First-principles data

According to harmonic transition-state theory on RPBE//rev-vdW-DF2, the reaction step from Zn(C₂H₅)₂* and WCl₅* to Zn(C₂H₅)₂Cl* and WCl₄* on the W(110) facet (remark: a bond is so stretched that an adsorbate may be little more than its pieces; only an estimate, as no saddle converged) has a 300 °C reverse rate constant per site at unit coverages, log10(k/s⁻¹) of 10.2.